cubic perovskite BaNbO3 [Pm-3m], Sb substituting for Nb, 1 in 7 by LDA -> density of states within about 0.4 eV of the Fermi energy 0.223 states/eV per atom
Ba4CuPt7 [P2/m], far pair by PBEsol -> density of states within about 0.4 eV of the Fermi energy 0.455 states/eV per atom, pair interaction energy E_int (negative values indicate attraction) -0.024 eV
Y3CuAl3Si2 [P31m], Sn-for-Al substitution (SnAl), 1 in 9 by LDA -> density of states within about 0.4 eV of the Fermi energy 0.395 states/eV per atom
RhZn2Ga [P4/mmm] by HSE06 -> density of states within about 0.4 eV of the Fermi energy 0.309 states/eV per atom